Computed values

Compound & Symmetry & System & Functional & Remark & Formation energy [eV] \\
\hline
hexagonal intermetallic MnPd$_3$ & P6$_3$/mmc, #194 & neutral interstitial oxygen, 24-atom cell, Mn-rich & r²SCAN+rVV10 & doubtful: it includes the strain energy of another functional's geometry & -0.6 \\
cubic intermetallic MgScNiCu & F$\bar{4}$3m, #216 & neutral magnesium on the copper site, 32-atom cell, from the pure elements & DFT (PBEsol) & - & 0.8 \\
orthorhombic niobium tungsten vanadium sulfide (NbWV$_2$S$_8$) & Pmm2, #25 & neutral vacant sulfur site (next to 2 Nb and 1 V), 24-atom cell, from the pure elements & r²SCAN+D3(BJ) & doubtful: it includes the strain energy of another functional's geometry & 2.8 \\
monoclinic H$_3$CuZnO$_3$Cl & P2$_1$/m, #11 & neutral hydrogen self-interstitial, 36-atom cell, from the pure elements & SevenNet-l3i5 (machine-learned potential) & - & -0.2 \\
orthorhombic W$_3$GeSi$_5$ & Fmm2, #42 & neutral germanium on the tungsten site (next to 3 Ge and 7 Si), 27-atom cell, from the pure elements & hybrid DFT (HSE06) & doubtful: it includes the strain energy of another functional's geometry & 5.5 \\
hexagonal intermetallic CaPt$_4$Al$_6$ & P$\bar{6}$m2, #187 & neutral platinum on the calcium site, 66-atom cell, from the pure elements & DFT (PBEsol) & - & 2.9 \\
rhombohedral iron cobalt germanide (Fe$_6$CoGe) & R$\bar{3}$m, #166 & neutral germanium on the cobalt site, 32-atom cell, from the pure elements & PET-OMat-S (machine-learned potential) & - & -0.1 \\
trigonal TlGeVCl$_6$ & P312, #149 & neutral interstitial oxygen, 27-atom cell, from the pure elements & DFT (PBEsol) & - & -0.2 \\
cubic rubidium cobalt hydride (Rb$_3$CoH$_6$) & Fm$\bar{3}$m, #225 & neutral vacant rubidium site (12-fold site), 40-atom cell, from the pure elements & DFT-LDA & doubtful: it includes the strain energy of another functional's geometry & 2.2 \\
Ge6SSe2Te3 & P1 & neutral Te vacancy (site 1 of 3), 24-atom cell, from the pure elements & SCAN+rVV10 & doubtful: it includes the strain energy of another functional's geometry & 2.3 \\
rhombohedral titanium niobium aluminum carbide (Ti$_3$Nb$_2$Al$_2$C$_3$) & R$\bar{3}$m, #166 & neutral titanium on the niobium site, 40-atom cell, from the pure elements & DFT (PBEsol) & - & -0.3 \\
Cr5B2Ge & I4/mcm & neutral B vacancy, 32-atom cell, from the pure elements & hybrid DFT (HSE06) & doubtful: it includes the strain energy of another functional's geometry & 2.4 \\
cubic intermetallic ZrNi$_4$Ga & F$\bar{4}$3m, #216 & neutral vacant gallium site, 24-atom cell, from the pure elements & DFT (PBEsol) & - & 2.0 \\
trigonal intermetallic Pt$_4$Cu$_3$Al$_3$ & P3m1, #156 & neutral vacant platinum site (next to 4 Al and 4 Cu), 30-atom cell, from the pure elements & DFT (r2SCAN) & - & 2.0 \\
tetragonal zinc gallium oxide (ZnGa$_5$O$_8$) & I$\bar{4}$m2, #119 & neutral vacant oxygen site (next to 3 Ga and 1 Zn), 28-atom cell, from the pure elements & SevenNet-l3i5 (machine-learned potential) & - & 4.3 \\
hafnium platinum sulfide (Hf$_3$PtS$_8$) & - & neutral platinum on the hafnium site (site 1 of 2) in a sheet, 36-atom cell, from the pure elements & DFT (PBEsol) & - & 3.7 \\
Zn4SSe3 & P3m1 & neutral Se vacancy (site 2 of 3), 32-atom cell, from the pure elements & MS0 & doubtful: it includes the strain energy of another functional's geometry & 3.9 \\
monoclinic indium gallium aluminum nitride (In$_2$GaAl$_5$N$_8$) & Cm, #8 & neutral vacant nitrogen site (site 3 of 8), 32-atom cell, from the pure elements & SevenNet-0 (machine-learned potential) & - & 4.3 \\
monoclinic CrZr$_{10}$Sb$_4$As & C2, #5 & neutral arsenic on the antimony site, 32-atom cell, from the pure elements & MACE-MPA-0 (machine-learned potential) & - & -0.4 \\
hexagonal titanium palladium germanide (TiPdGe) & P$\bar{6}$m2, #187 & neutral vacant germanium site, 36-atom cell, from the pure elements & revTPSS & doubtful: it includes the strain energy of another functional's geometry & 3.4 \\
orthorhombic molybdenum platinum silicide (MoPt$_2$Si$_3$) & Pmc2$_1$, #26 & neutral vacant platinum site (10-fold site), 24-atom cell, from the pure elements & r²SCAN+SOC & - & 2.4 \\
tetragonal Ru$_2$BaBP & I4mm, #107 & neutral interstitial oxygen, 25-atom cell, from the pure elements & DFT (PBEsol) & - & -3.5 \\
monoclinic intermetallic Pd$_5$AuAl$_6$ & P2/m, #10 & neutral vacant palladium site (site 2 of 3), 24-atom cell, from the pure elements & DFT (r2SCAN) & - & 1.8 \\
rhombohedral lanthanum yttrium antimonide (La$_5$Y$_3$Sb$_8$) & R$\bar{3}$m, #166 & neutral yttrium on the lanthanum site (site 1 of 3), 32-atom cell, from the pure elements & PET-OMat-S (machine-learned potential) & - & 0.1 \\
tetragonal chromium nickel boride (Cr$_2$NiB$_2$) & P4/mbm, #127 & neutral boron on the nickel site, 40-atom cell, from the pure elements & r²SCAN+rVV10 & - & 1.1 \\
tetragonal intermetallic WMoAl$_2$ & P4mm, #99 & neutral vacant molybdenum site, 32-atom cell, from the pure elements & hybrid DFT (HSE06) & doubtful: it includes the strain energy of another functional's geometry & 3.4 \\
LiLa2FeO6 & R-3 & neutral Li interstitial, 40-atom cell, from the pure elements & DFT (r2SCAN) & not the ground state & -0.1 \\
monoclinic Ge$_2$Si$_3$C$_2$ & Cm, #8 & neutral carbon on the germanium site (site 1 of 4), 42-atom cell, from the pure elements & DFT (PBEsol) & - & -1.1 \\
orthorhombic intermetallic W$_5$Mo$_3$ & Pmm2, #25 & neutral vacant tungsten site (site 1 of 5), 32-atom cell, W-rich & SevenNet-l3i5 (machine-learned potential) & - & 3.5 \\
orthorhombic intermetallic RhPtPdSn & Pmmm, #47 & neutral platinum on the rhodium site, 32-atom cell, from the pure elements & hybrid DFT (HSE06) & doubtful: it includes the strain energy of another functional's geometry & -0.4 \\
cubic intermetallic CrFe$_4$Rh & F$\bar{4}$3m, #216 & neutral iron on the rhodium site, 24-atom cell, from the pure elements & DFT-LDA & doubtful: it includes the strain energy of another functional's geometry & 0.6 \\
trigonal MgAs$_2$O$_6$ & P$\bar{3}$1m, #162 & neutral vacant arsenic site, 27-atom cell, from the pure elements & GAM & doubtful: it includes the strain energy of another functional's geometry & 10.6 \\